First-principles data

hybrid DFT (HSE06) gives Os at the Zr position in monoclinic ZrO₂ (space group P2₁/c) (charge -3, spin 1/2, about C1 symmetry, nucleus: Zr with 7 O at 2.10 to 2.25 Å, 2.9 Å from the atom with the most spin) (remark: hardly checked against measurements for such a metal; this charge is never the stable one; the isotropic part lacks core polarization) a ⁹¹Zr dipolar hyperfine term T (A∥ = a_iso + 2T) of 1.31 MHz.